First-principles data

the reaction Mo(PhMe)2* → Mo(cyclo[C(CH2)CHCHCHCHCH])(PhMe)* + H* on Mo(110) precovered with 9.1 NH per nm² (1.75 nm² cell) was studied in harmonic transition-state theory on optB88-vdW//rev-vdW-DF2 (remark: the same calculation in rev-vdW-DF2 missed its lab check on clean surfaces' barriers; the layer has a lower arrangement that the search missed; the barrier may be too high, as the path starts above the reactants' lowest state; the layer rearranges into a higher form than its reference, and a lower one may exist; may be too fast, as any rise to the separated fragments isn't counted), where its log10(k$_1$/s⁻¹), forward step, T = 200 °C equals 4.6, its log10(k$_1$/s⁻¹), forward step, T = 300 °C equals 6.1 and its log10(k$_1$/s⁻¹), forward step, T = 400 °C equals 7.2.
A Ga atom (neighbours O at 1.83, 1.83, 1.85 and 1.85 Å; nearest metal Ga at 3.09 Å) in amorphous In-Ga oxide (In:Ga = 1:1) (defect-free, quenched sample 5) was studied in HSE06 ΔSCF on r²SCAN geometries (remark: not checked against measurements; a learned potential made the glass), where its Ga 2p BE shift vs. mean Ga BE of the defect-free film equals -0.04 eV.